Calculated properties

Q: What does rev-vdW-DF2 give for an ordered monolayer of the thiol C12H26S (R-SH → RS* + ½ H2, R = dodecyl) on bare Ni(111) surface (3.85 molecules per nm², 1 per cell)?
A: The N_gauche in the tails is 0 per cell, the ⟨N_bonds⟩ (molecule–surface) is 3 per molecule and the avg. bond length, adsorbate S to substrate Ni is 2.19 Å.